Crystal  Symmetry  System  Method  Remark  avg. Fermi velocity v_F [10⁵ m/s]
orthorhombic ordered TiSe0.5S0.5  Pmm2  -  DFT-LDA  -  2.232
TaZrSi2  R-3m  +2% biaxial strain in the (0001) plane  PW91  doubtful  5.232